Compound; Space group; Theory; Result
Na3TcF8; Pm-3m; DFT (r2SCAN); "density-of-states mass of conduction electrons 46 m_e; effective conduction band density of states (300 K) 7.9e+21 per cm³; splitting between the lowest CB and the next like-spin CB 0.00 eV; valence band DOS mass 42 m_e; N_V (300 K) 6.9e+21 per cm³; separation of the two highest valence bands in the VBM spin channel 0.00 eV"
HgTi2Br6; C2/m; r2SCAN+U+rVV10; "Ti–Br nearest-neighbor distance 2.54 Å; Hg–Br nearest-neighbor distance 3.59 Å"
Ba2Ir2Sn2N; C2/m; DFT (r2SCAN); "ε″ (interband, 3 eV) 8.5; ε″ (interband, 5 eV) 5.6"
Ni7Pt4; P-1; DFT (r2SCAN); calculated band-gap energy (incl. SOC) 0.00 eV